Calculated properties

| Formula | Symmetry | System | Theory | Remark | Result |
|---|---|---|---|---|---|
| rhombohedral ordered InP0.25As0.75 | R3m, #160 | uniaxial [11-20] strain of -2.4% | MACE-MPA-0 (machine-learned potential) | - | elastic strain energy 3.338 meV per atom; uniaxial stress (+ tensile, − compressive) -1.549 GPa |
| vacancy-ordered double perovskite Cs2SnCl6 | Fm-3m | +1.5% biaxial strain in the (001) plane | PET-MAD-S 1.6 (machine-learned potential) | - | elastic strain energy 0.603 meV per atom; half-trace of the in-plane stress tensor (compression negative) 0.208 GPa |
| orthorhombic TiBaO3 | - | biaxially strained by -0.8% in the (001) plane | GGA-PBEsol | - | elastic strain energy 1.997 meV per atom; half-trace of the in-plane stress tensor (compression negative) -2.906 GPa |
| tetragonal SmSbTe | P4/nmm, #129 | biaxially strained by +3% in the (110) plane | MACE-MPA-0 (machine-learned potential) | - | elastic strain energy 20.83 meV per atom; half-trace of the in-plane stress tensor (compression negative) 3.541 GPa |
| rhombohedral ordered Ga0.5Al0.5 | R-3m, #166 | biaxially strained by +3% in the (10-10) plane | MACE-MPA-0 (machine-learned potential) | - | elastic strain energy 6.789 meV per atom; half-trace of the in-plane stress tensor (compression negative) 1.954 GPa |
| hexagonal Hf3P2S3 | P-62m, #189 | uniaxial [11-20] strain of +3.6% | SevenNet-l3i5 (machine-learned potential) | - | elastic strain energy 12.06 meV per atom; uniaxial stress (+ tensile, − compressive) 5.503 GPa |
| tetragonal ordered Si0.5Ge0.5 | I-4m2, #119 | uniaxial [110] strain of +3% | MACE-MPA-0 (machine-learned potential) | - | elastic strain energy 5.191 meV per atom; uniaxial stress (+ tensile, − compressive) 2.580 GPa |
| trigonal Te | P3121 | +1.5% biaxial strain in the (0001) plane, other dimensions held | PBEsol+D3 | - | elastic strain energy 3.598 meV per atom; half-trace of the in-plane stress tensor (compression negative) 1.178 GPa |
| MnPS3 | - | atomically thin sheet, in-plane ε_xx = ε_yy = -1.5% | PET-OMat-S (machine-learned potential) | - | elastic strain energy 3.418 meV per atom; mean in-plane stress (σ_xx + σ_yy)/2 (negative in compression) -1.168 N/m |
| CeTe3 | - | atomically thin sheet, in-plane ε_xx = ε_yy = +2% | SevenNet-l3i5 (machine-learned potential) | - | elastic strain energy 9.302 meV per atom; mean in-plane stress (σ_xx + σ_yy)/2 (negative in compression) 2.899 N/m |
| trigonal ordered Ga0.5Al0.5N | P3m1, #156 | uniaxial [11-20] strain of -0.75% | PET-MAD-S 1.6 (machine-learned potential) | - | elastic strain energy 0.582 meV per atom; uniaxial stress (+ tensile, − compressive) -2.345 GPa |
| trigonal Sn3STe2 | P-3m1, #164 | uniaxial [0001] strain of +1% | SevenNet-0 (machine-learned potential) | - | elastic strain energy 0.275 meV per atom; uniaxial stress (+ tensile, − compressive) 0.299 GPa |
| InGa3AlSb5 | R3m | +2% biaxial strain in the (0001) plane, other dimensions held | PET-OMAD-S+D3(BJ) (machine-learned potential) | - | elastic strain energy 8.339 meV per atom; half-trace of the in-plane stress tensor (compression negative) 2.242 GPa |
| tetragonal VZrC2 | P4/mmm, #123 | biaxially strained by -1.5% in the (001) plane | PET-OMat-S (machine-learned potential) | - | elastic strain energy 9.094 meV per atom; half-trace of the in-plane stress tensor (compression negative) -9.057 GPa |
| orthorhombic VBaO2S | Pmm2, #25 | under uniaxial strain of +2.25% in the [010] direction, other dimensions fixed | GGA-PBE | doubtful | elastic strain energy 3.231 meV per atom |
| W6C5 | C2/m | +1.5% uniaxial strain along [100], other dimensions held | SevenNet-0 (machine-learned potential) | - | elastic strain energy 2.901 meV per atom; uniaxial stress (+ tensile, − compressive) 5.536 GPa |
| hexagonal InGaBi2S6 | P-6m2, #187 | uniaxial [0001] strain of +3% | SevenNet-0 (machine-learned potential) | - | elastic strain energy 3.584 meV per atom; uniaxial stress (+ tensile, − compressive) 1.537 GPa |
| trigonal Sn3S5Se | P3m1, #156 | (0001) plane strained biaxially by -2.25%, remaining dimensions unchanged | PBE+D3(BJ) | - | elastic strain energy 12.12 meV per atom; half-trace of the in-plane stress tensor (compression negative) -3.867 GPa |
| 3R-WS2 | R3m | -1.6% uniaxial strain along [11-20] | optB88-vdW | - | elastic strain energy 3.418 meV per atom; uniaxial stress (+ tensile, − compressive) -3.776 GPa |
| Ge3Si | P-6m2 | +2% uniaxial strain along [0001], other dimensions held | GGA-PBEsol | - | elastic strain energy 4.502 meV per atom; uniaxial stress (+ tensile, − compressive) 3.283 GPa |
| monoclinic GaZn2AgO4 | P2/m, #10 | under uniaxial strain of +2.4% in the [001] direction, other dimensions fixed | PET-OMat-S (machine-learned potential) | - | elastic strain energy 5.955 meV per atom; uniaxial stress (+ tensile, − compressive) 6.595 GPa |
| orthorhombic Pt3CoSi8 | Cmmm, #65 | under uniaxial strain of +3% in the [001] direction, other dimensions fixed | GGA-PBE | doubtful | elastic strain energy 9.073 meV per atom |
| orthorhombic AuLiS | Fddd, #70 | (100) plane strained biaxially by +3%, remaining dimensions unchanged | PET-OMat-S+D3(BJ) (machine-learned potential) | - | elastic strain energy 10.52 meV per atom; half-trace of the in-plane stress tensor (compression negative) 2.753 GPa |
| monoclinic Ga3In2AlN6 | Cm, #8 | under uniaxial strain of +1.5% in the [100] direction, other dimensions fixed | PET-OMAD-S (machine-learned potential) | - | elastic strain energy 2.398 meV per atom; uniaxial stress (+ tensile, − compressive) 4.034 GPa |